First-principles data

Task: estimate the GGA-PBEsol result for HgCd$_4$S$_4$Se [Cm, no. 8].
Answer: hole mass (harmonic mean over directions) 0.181 m_e, shear modulus (Hill average) 16.83 GPa, Young's modulus (Hill average) 46.12 GPa, Poisson's ratio (Hill average) 0.370 and longitudinal speed of sound in a polycrystal 3.820 km/s

Q: What does HSE give for an arsenic substitutional on phosphorus (site 2 of 3) in CuSi$_2$P$_3$ [Cc, no. 9] (1 of 18 replaced) (remark: doubtful: the cell isn't fully relaxed)?
A: The substitution energy is 0.3 eV.

Task: estimate the SG4 result for the (110) surface of HfTaC2 [P4/nmm] (9.0 Å film).
Answer: work function 3.5 eV

Q: What does r²SCAN give for double perovskite barium calcium tungstate(110) [Fm-3m, no. 225] (8.9-Å-thick slab)?
A: The ionization energy is 5.4 eV.

Task: estimate the LDA result for a copper substitutional on gold in strontium magnesium gold germanide (SrMgAu$_2$Ge$_2$) [C2/m, no. 12] (1 of 8 replaced).
Answer: density of states within about 0.4 eV of the Fermi level 0.387 states/eV per atom

Task: estimate the BEEF-vdW result for a germanium substitutional on silicon (6-fold site) in titanium tantalum silicide (TiTaSi) [P31m, no. 157] (1 of 9 replaced) (remark: doubtful: it includes the strain energy of another functional's geometry).
Answer: substitution energy 0.6 eV

Task: estimate the GGA-PBEsol result for Sr4PbS5 [I4/mmm].
Answer: elastic constant C13 18.44 GPa, elastic constant C33 126.2 GPa, elastic constant C44 22.61 GPa, Poisson's ratio (Hill average) 0.248, longitudinal speed of sound in a polycrystal 4.677 km/s and transverse speed of sound in a polycrystal 2.708 km/s

Task: estimate the MACE-MPA-0 (machine-learned potential) result for barium vanadium nickel arsenide (BaVNiAs$_2$) [I-4m2, no. 119].
Answer: bulk modulus 71 GPa

Task: estimate the optB88-vdW result for the (100) surface plane of Pd-Cu compound PdCu$_5$ [Cmmm, no. 65] (3.7-Å-thick slab).
Answer: density of states within about 0.2 eV of the Fermi level 0.318 states/eV per atom

Task: estimate the r²SCAN result for the Au-Hf compound AuHf [P4/nmm, no. 129].
Answer: formation energy -0.6 eV/atom

Q: What does PET-OMat-S (machine-learned potential) give for the Ag-In compound Ag$_4$In [R-3m, no. 166]?
A: The volume is 19 Å³/atom.

Q: What does GGA-PBEsol give for MgZnO2 [Pmma]?
A: The volume is 10 Å³/atom.

Q: What does r2SCAN+SOC give for the Nb-Ru compound Nb$_6$Ru$_7$ [R-3m, no. 166] (remark: doubtful: it includes the strain energy of another functional's geometry)?
A: The formation energy is -0.2 eV/atom.

Task: estimate the EAM (force field) result for the (100) surface plane of Ag-Al compound Ag$_4$Al$_5$ [I4/mmm, no. 139] (12.8-Å-thick slab).
Answer: surface energy 1.1 J/m2

Q: What does PET-MAD-S 1.6 (machine-learned potential) give for the Rh-Pt compound Rh$_7$Pt$_5$ [C2/m, no. 12]?
A: The bulk modulus is 244 GPa.

Q: What does HLE17 give for a potassium substitutional on calcium in scheelite-type calcium molybdate [I4$_1$/a, no. 88] (1 of 4 replaced)?
A: The net spin moment of the cell is 1 μB and the largest spin moment on one atom is 0.170 μB.